DFT results

Within rev-vdW-DF2, BH₃* + Cl* → BH₂* + HCl* on Ru(0001) (5.9 Cl/nm² precoverage) (simulation cell of 1.02 nm² in the surface plane) (remark: this method missed its lab check on clean surfaces' barriers) is found to have an activation barrier from the separately adsorbed reactants of 1.72 eV and a reverse activation barrier from the separately adsorbed products of 1.00 eV.
the reaction Rh(C2H4)2(Cp)* + O* → Rh(cyclo[CCHCHCHCH])(C2H4)2* + OH* on Rh(211) precovered with 7.9 O per nm² (simulation cell of 1.78 nm² in the surface plane) was studied in optB88-vdW//rev-vdW-DF2 (remark: the same calculation in rev-vdW-DF2 missed its lab check on clean surfaces' barriers; the layer rearranges into a higher form than its reference, and a lower one may exist; an adsorbate's ring lies on the surface, and has nearly left its metal; an adsorbed state may be short-lived), where its activation barrier from the separately adsorbed reactants equals 1.38 eV.